Simulation summary

Calculations on H-passivated Ge(111) (one H per top Ge atom) in which 0.8 H/nm² have been swapped for Br (simulation cell with a 1.25 nm² cross-section parallel to the surface) with r²SCAN+rVV10 yield a number of broken back bonds in the cell of 0.
Calculations on hydroxylated bixbyite Y₂O₃(111) (3.1 bridging OH/nm²) after adsorption of 4.1 HCl/nm² (simulation cell with a 1.94 nm² cross-section parallel to the surface) with r²SCAN+rVV10 (remark: a rebuilt layer, which a real surface needn't reach) yield a number of broken back bonds in the cell of 10.
With r²SCAN+rVV10, we obtain for Br adsorbed on clean Al(100), coverage 3.1 nm⁻² (simulation cell with a 1.27 nm² cross-section parallel to the surface) (remark: a rebuilt layer, which a real surface needn't reach) a number of broken back bonds in the cell of 13.
With r²SCAN+rVV10, we obtain for β-phase Si₃N₄(0001) with 6.0 OH and 6.0 NH per nm² and 0.7 HF per nm² adsorbed on it (simulation cell with a 1.50 nm² cross-section parallel to the surface) (remark: the starting surface has a lower form) a number of broken back bonds in the cell of 0.